formula, space group, system, functional, calculated energy gap [eV]
MnTiVO4, "Cm, monoclinic", ε_biax = +1.6% in the (010) plane, HSE, 0.0